DFT results

Mg<sub>2</sub>Hg<sub>2</sub>S<sub>3</sub>Se [P3m1, No. 156], with the lattice vectors of Mg<sub>2</sub>Cd<sub>2</sub>S<sub>3</sub>Se by PET-OMat-S (machine-learned potential) (remark: without LO-TO splitting) -> highest Γ-point phonon frequency 345 1/cm